Q: What does HSE06 give for Na2Ta2Se3S (P3m1)?
A: The computed band-gap energy is 0.9 eV.